Simulation summary

zinc-blende cadmium selenide (F-43m), -3% strain applied along the [110] axis
functional: PBEsol
lowest zone-center optical phonon frequency (negative if imaginary): 166.8 1/cm